PBEsol predicts that triclinic Ag₂HgPbS₂TeSe (#1) has a density of states within about 0.2 eV of the Fermi energy of 0.267 states/eV per atom.